crystal & symmetry & system & method & remark & result \\
\hline
dissociative attachment process e + SbH$_2$I → I⁻ + SbH$_2$ in the gas phase & - & - & ωB97M-V//ωB97X-D3(BJ) & not checked against measurements & thermochemical threshold E$_{th}$(0 K) -0.93 eV \\
amorphous InGaZnO4 (cooled at 3 K/ps) & - & O atom (bonded to 2 Ga and 2 Zn at 1.91 to 2.14 Å), defect-free, quenched sample 7 & LAK on r2SCAN geometries & such values missed their lab check; a learned potential made the glass & ¹⁷O quadrupole coupling constant (C_Q) 3.13 MHz \\
180° domain boundary on (11$\bar{2}$0) in wurtzite ZnS & - & the armchair inversion boundary, at +2% biaxial strain across the polar axis & HSE06 on r2SCAN+rVV10 geometries & not checked against measurements; small changes of the gap are unreliable & calculated band gap E$_g$ (of a single domain, on the supercell's k-mesh) 3.22 eV; calculated band gap E$_g$ (with the walls, on the supercell's k-mesh) 3.20 eV; valence band maximum relative to that of a single domain 0.04 eV; conduction band edge relative to a single domain's 0.02 eV \\
gaseous SiMe2(NCO) & - & name: (isocyanato)dimethylsilicon & binary-encounter-Bethe (BEB) theory on Hartree-Fock orbitals with an ωB97M-V threshold & not checked against measurements & Maxwellian-averaged ionization rate coefficient at an electron temperature of 2 eV 4.6e-16 m³/s; Maxwellian-averaged ionization rate coefficient at an electron temperature of 3 eV 2.8e-15 m³/s; Maxwellian-averaged ionization rate coefficient at an electron temperature of 5 eV 1.6e-14 m³/s; Maxwellian-averaged ionization rate coefficient at an electron temperature of 10 eV 8.4e-14 m³/s \\
α-cristobalite SiO$_2$(101) surface with 4.9 single silanol groups per nm² & - & C atom (in a molecule with no bond to the surface; bonded to 2 H, O and C) of intact adsorbed SiMe3(OEt), coverage 0.61 per nm² & HSE06 ΔSCF on r2SCAN+rVV10 geometries & not checked against measurements & core-level C 1s binding-energy shift (relative to C bonded to 2 H, O and C in gaseous SiMe3(OEt)) 0.05 eV \\
titanium nitride & Fm$\bar{3}$m & nickel interstitial migration & r²SCAN & - & Bader charge of Ni in the lowest-energy configuration 0.33 e; magnetic moment of the nickel atom in the minimum-energy configuration 0.0 μB; ground-state relaxation volume 15.6 Å^3; closest Ni-N contact in the lowest-energy structure 1.92 Å; closest Ni-Ti contact in the lowest-energy structure 2.16 Å \\
Ru$_2$Si & Pnma & free-standing (010) nanofilm (thickness 0.4 nm), 2 atomic layers, 300 K, current along [100] & r²SCAN & not checked against measurements; very sensitive to the Fermi level & Sharvin conductance per unit width with E$_F$ shifted by -0.2 eV 4.37 G₀/nm; Sharvin conductance per unit width with E$_F$ shifted by -0.1 eV 2.97 G₀/nm; Sharvin conductance per unit width with E$_F$ shifted by +0.1 eV 3.41 G₀/nm; Sharvin conductance per unit width with E$_F$ shifted by +0.2 eV 4.55 G₀/nm \\
Al + Kr system (two neutral atoms in free space) & - & lowest electronic state found, spin-unrestricted & scalar-relativistic r2SCAN & - & expectation value of S² at a separation of 3 Å 0.76; expectation value of S² at a separation of 3.25 Å 0.76 \\